Simulation summary

Crystal & Symmetry & expt. & Functional & Result \\
\hline
trigonal ErCrTeO₆ & P3̄1c & - & r2SCAN+U shifted to the HSE06 gap & long-wavelength refractive index 1.94; clamped-ion dielectric permittivity ε(∞) 3.76; index of refraction at 589 nm 1.97; zero-frequency electronic birefringence Δn(0) 0.088; birefringence at 589 nm 0.097; V-number 41 \\
monoclinic Ag₂TeSe₂S & Cc & - & r2SCAN+rVV10 shifted to the HSE06 gap & long-wavelength refractive index 3.97; clamped-ion dielectric permittivity ε(∞) 15.7; index of refraction at 589 nm 4.27; zero-frequency electronic birefringence Δn(0) 0.147; birefringence at 589 nm 1.476; absorption threshold for vertical transitions at α = 1 μm⁻¹ 1.12 eV \\
monoclinic Li₃Mg₂USe₆ & C2/m & - & r2SCAN shifted to the HSE06 gap & long-wavelength refractive index 2.56; clamped-ion dielectric permittivity ε(∞) 6.58; index of refraction at 589 nm 2.91; zero-frequency electronic birefringence Δn(0) 0.082; birefringence at 589 nm 0.150; absorption threshold for vertical transitions at α = 1 μm⁻¹ 2.32 eV \\
Ca2PuO5 & C2/c & - & r2SCAN shifted to the HSE06 gap & long-wavelength refractive index 1.97; clamped-ion dielectric permittivity ε(∞) 3.89; index of refraction at 589 nm 2.03; zero-frequency electronic birefringence Δn(0) 0.130; birefringence at 589 nm 0.131; V-number 23 \\
triclinic MnN₂S₂ & P1̄ & - & r2SCAN+rVV10 shifted to the HSE06 gap & long-wavelength refractive index 2.84; clamped-ion dielectric permittivity ε(∞) 8.04; index of refraction at 589 nm 2.94; zero-frequency electronic birefringence Δn(0) 0.753; birefringence at 589 nm 0.921; absorption threshold for vertical transitions at α = 1 μm⁻¹ 1.48 eV \\
orthorhombic PaBrCl₄ & Pnnm & - & r2SCAN+rVV10 shifted to the HSE06 gap & long-wavelength refractive index 1.80; clamped-ion dielectric permittivity ε(∞) 3.25; index of refraction at 589 nm 1.86; zero-frequency electronic birefringence Δn(0) 0.034; birefringence at 589 nm 0.029; V-number 19 \\
rhombohedral HoBe₃As₃ & R3̄ & - & r2SCAN shifted to the HSE06 gap & long-wavelength refractive index 3.35; clamped-ion dielectric permittivity ε(∞) 11.2; index of refraction at 589 nm 4.29; zero-frequency electronic birefringence Δn(0) 0.332; birefringence at 589 nm 0.657; absorption threshold for vertical transitions at α = 1 μm⁻¹ 1.63 eV \\
monoclinic Sr₂CaUO₆ & P2₁/c & - & r2SCAN shifted to the HSE06 gap + spin-orbit coupling & long-wavelength refractive index 1.91; clamped-ion dielectric permittivity ε(∞) 3.63; index of refraction at 589 nm 1.94; zero-frequency electronic birefringence Δn(0) 0.018; birefringence at 589 nm 0.019; V-number 36 \\
C7H9FO2 & C2/c & - & r2SCAN+rVV10 shifted to the HSE06 gap & long-wavelength refractive index 1.76; clamped-ion dielectric permittivity ε(∞) 3.08; index of refraction at 589 nm 1.84; zero-frequency electronic birefringence Δn(0) 0.530; birefringence at 589 nm 0.685; absorption threshold for vertical transitions at α = 1 μm⁻¹ 3.57 eV \\
Zn2(BO3)Cl & R-3c & - & r2SCAN shifted to the HSE06 gap & long-wavelength refractive index 1.57; clamped-ion dielectric permittivity ε(∞) 2.46; index of refraction at 589 nm 1.58; zero-frequency electronic birefringence Δn(0) 0.047; birefringence at 589 nm 0.052; V-number 49 \\
rhombohedral Na₂SrSn₃O₈ & R3m & - & r2SCAN shifted to the HSE06 gap & long-wavelength refractive index 1.78; clamped-ion dielectric permittivity ε(∞) 3.18; index of refraction at 589 nm 1.81; zero-frequency electronic birefringence Δn(0) 0.065; birefringence at 589 nm 0.070; V-number 33 \\
monoclinic LaP₃O₉ & Cc & LaP3O9 (amorphous): refractive index 1.6 (at 546.1 nm) & r2SCAN shifted to the HSE06 gap & long-wavelength refractive index 1.53; clamped-ion dielectric permittivity ε(∞) 2.35; index of refraction at 589 nm 1.54; zero-frequency electronic birefringence Δn(0) 0.015; birefringence at 589 nm 0.016; V-number 75 \\
monoclinic AgPbICl₂ & P2₁/m & - & r2SCAN shifted to the HSE06 gap + spin-orbit coupling & long-wavelength refractive index 2.25; clamped-ion dielectric permittivity ε(∞) 5.06; index of refraction at 589 nm 2.39; zero-frequency electronic birefringence Δn(0) 0.098; birefringence at 589 nm 0.133; absorption threshold for vertical transitions at α = 1 μm⁻¹ 2.50 eV \\
SrScNpO6 & P-31c & - & r2SCAN shifted to the HSE06 gap + spin-orbit coupling & long-wavelength refractive index 2.01; clamped-ion dielectric permittivity ε(∞) 4.05; index of refraction at 589 nm 2.09; zero-frequency electronic birefringence Δn(0) 0.160; birefringence at 589 nm 0.183; V-number 16 \\
rhombohedral Y₃Ag₃TeS₈ & R3̄m & - & r2SCAN shifted to the HSE06 gap & long-wavelength refractive index 2.76; clamped-ion dielectric permittivity ε(∞) 7.59; index of refraction at 589 nm 3.09; zero-frequency electronic birefringence Δn(0) 0.210; birefringence at 589 nm 0.364; absorption threshold for vertical transitions at α = 1 μm⁻¹ 2.29 eV \\
KSbTeO6 & P312 & - & r2SCAN shifted to the HSE06 gap & long-wavelength refractive index 1.72; clamped-ion dielectric permittivity ε(∞) 2.97; index of refraction at 589 nm 1.75; zero-frequency electronic birefringence Δn(0) 0.064; birefringence at 589 nm 0.069; V-number 42 \\
triclinic CsAg₂SnCl₈ & P1̄ & - & r2SCAN+rVV10 shifted to the HSE06 gap & long-wavelength refractive index 3.02; clamped-ion dielectric permittivity ε(∞) 9.10; index of refraction at 589 nm 1.51; zero-frequency electronic birefringence Δn(0) 2.353; birefringence at 589 nm 1.172; absorption threshold for vertical transitions at α = 1 μm⁻¹ 0.74 eV \\
Sr2Fe(CN)2 & Ibam & - & r2SCAN shifted to the HSE06 gap & long-wavelength refractive index 3.11; clamped-ion dielectric permittivity ε(∞) 9.70; index of refraction at 589 nm 3.74; zero-frequency electronic birefringence Δn(0) 0.732; birefringence at 589 nm 1.453; absorption threshold for vertical transitions at α = 1 μm⁻¹ 1.63 eV \\
MnAlSi & I4mm & - & r2SCAN shifted to the HSE06 gap & long-wavelength refractive index 3.85; clamped-ion dielectric permittivity ε(∞) 14.8; index of refraction at 589 nm 4.30; zero-frequency electronic birefringence Δn(0) 0.050; birefringence at 589 nm 0.079; absorption threshold for vertical transitions at α = 1 μm⁻¹ 2.40 eV \\
orthorhombic NaBi₃O₄Cl₂ & Amm2 & - & r2SCAN shifted to the HSE06 gap + spin-orbit coupling & long-wavelength refractive index 2.19; clamped-ion dielectric permittivity ε(∞) 4.79; index of refraction at 589 nm 2.28; zero-frequency electronic birefringence Δn(0) 0.159; birefringence at 589 nm 0.183; V-number 17 \\
monoclinic CoGeSe & P2₁ & - & r2SCAN shifted to the HSE06 gap & long-wavelength refractive index 4.85; clamped-ion dielectric permittivity ε(∞) 23.5; index of refraction at 589 nm 4.86; zero-frequency electronic birefringence Δn(0) 0.140; birefringence at 589 nm 0.337; absorption threshold for vertical transitions at α = 1 μm⁻¹ 0.87 eV \\
orthorhombic C₂PN₃Cl₄ & Cmcm & - & r2SCAN+rVV10 shifted to the HSE06 gap & long-wavelength refractive index 1.79; clamped-ion dielectric permittivity ε(∞) 3.19; index of refraction at 589 nm 1.82; zero-frequency electronic birefringence Δn(0) 0.222; birefringence at 589 nm 0.245; V-number 31 \\
SnTeS4 & C2/m & - & r2SCAN+rVV10 shifted to the HSE06 gap & long-wavelength refractive index 3.35; clamped-ion dielectric permittivity ε(∞) 11.2; index of refraction at 589 nm 4.32; zero-frequency electronic birefringence Δn(0) 0.434; birefringence at 589 nm 1.436; absorption threshold for vertical transitions at α = 1 μm⁻¹ 1.65 eV \\
BaGeN2 & Cmce & - & r2SCAN shifted to the HSE06 gap & long-wavelength refractive index 2.25; clamped-ion dielectric permittivity ε(∞) 5.07; index of refraction at 589 nm 2.33; zero-frequency electronic birefringence Δn(0) 0.019; birefringence at 589 nm 0.022; V-number 21 \\
monoclinic KMgZnCl₅ & C2/c & - & r2SCAN+rVV10 shifted to the HSE06 gap & long-wavelength refractive index 1.68; clamped-ion dielectric permittivity ε(∞) 2.82; index of refraction at 589 nm 1.70; zero-frequency electronic birefringence Δn(0) 0.020; birefringence at 589 nm 0.022; V-number 47 \\
rhombohedral Ca₂HoSbO₆ & R3 & - & r2SCAN shifted to the HSE06 gap & long-wavelength refractive index 1.86; clamped-ion dielectric permittivity ε(∞) 3.45; index of refraction at 589 nm 1.89; zero-frequency electronic birefringence Δn(0) 0.025; birefringence at 589 nm 0.026; V-number 46 \\
rhombohedral Gd₃InO₆ & R3̄ & - & r2SCAN shifted to the HSE06 gap & long-wavelength refractive index 1.95; clamped-ion dielectric permittivity ε(∞) 3.82; index of refraction at 589 nm 1.99; zero-frequency electronic birefringence Δn(0) 0.010; birefringence at 589 nm 0.011; V-number 40 \\
orthorhombic KHSiO₃ & Cmce & KHSiO3 (phase not stated): refractive index 1.5 (at 589 nm, middle principal value), size of the birefringence 0.03 (at 589 nm) & r2SCAN shifted to the HSE06 gap & long-wavelength refractive index 1.53; clamped-ion dielectric permittivity ε(∞) 2.34; index of refraction at 589 nm 1.54; zero-frequency electronic birefringence Δn(0) 0.053; birefringence at 589 nm 0.054; V-number 79 \\
hexagonal La₃AgGeSe₇ & P6₃ & - & r2SCAN+rVV10 shifted to the HSE06 gap & long-wavelength refractive index 2.77; clamped-ion dielectric permittivity ε(∞) 7.67; index of refraction at 589 nm 3.04; zero-frequency electronic birefringence Δn(0) 0.029; birefringence at 589 nm 0.039; absorption threshold for vertical transitions at α = 1 μm⁻¹ 2.62 eV \\
CsNaPaCl6 & P-31c & - & r2SCAN+rVV10 shifted to the HSE06 gap & long-wavelength refractive index 1.57; clamped-ion dielectric permittivity ε(∞) 2.46; index of refraction at 589 nm 1.59; zero-frequency electronic birefringence Δn(0) 0.001; birefringence at 589 nm 0.001; V-number 48 \\
monoclinic Cs₃Tb₂YSe₆ & C2/m & - & r2SCAN+rVV10 shifted to the HSE06 gap & long-wavelength refractive index 2.28; clamped-ion dielectric permittivity ε(∞) 5.20; index of refraction at 589 nm 2.42; zero-frequency electronic birefringence Δn(0) 0.069; birefringence at 589 nm 0.097; V-number 11 \\
Cs2HAsO4·2H2O & P21/c & - & r2SCAN shifted to the HSE06 gap & long-wavelength refractive index 1.58; clamped-ion dielectric permittivity ε(∞) 2.49; index of refraction at 589 nm 1.59; zero-frequency electronic birefringence Δn(0) 0.021; birefringence at 589 nm 0.022; V-number 62 \\